{"formula": "low-density amorphous InGaZnO4 (5.24 g/cm³)", "case": "O atom (bonded to 1 In, 2 Ga and 1 Zn; to 2 Ga and 1 Zn without the defect; 3.90 Å from the defect) at interstitial H (charge -1; as a hydroxyl; nearest metals In at 2.6 Å, Zn at 2.6 Å, Ga at 3.0 Å, Ga at 3.0 Å and Ga at 3.1 Å)", "xc": "DFT (r2SCAN)", "remark": "not checked against measurements; a learned potential made the glass; metals trap two of the electrons, and in HSE06 such forms are almost never as stable as charge +1; without the cell's charged background, about 0.2 eV higher per unit of positive charge; with the core hole its sign may differ", "O 1s binding energy shift without final-state effects, relative to the O average in the defect-free film [eV]": 0.32, "initial-state O 1s core-level binding energy shift relative to the same atom in the defect-free structure [eV]": 0.03}